Ba₂HfTiN₄ (space group P4mm), at 300 K; r2SCAN meta-GGA; phonon frequency at 50% of cumulative κ_lat (grain size 100 nm) 85 1/cm; phonon frequency at 90% of cumulative κ_lat (grain size 100 nm) 383 1/cm